Calculated properties

gas-phase reaction Hf(CH3)2Cp2 + Si(OH)(OSiH3)3 → Hf(CH3)2Cp(OH) + Si(OSiH3)3(cyclo[CHCHCHCHCH]), second reactant: a molecular model of a lone silanol; surface modeled: silica by PBE0-D3(BJ) on a saddle from the learned potential OrbMol-v2 (remark: not checked against measurements; DFT didn't confirm this saddle) -> transition-state electronic energy relative to the separated reactants (singlet path) 123.6 kJ/mol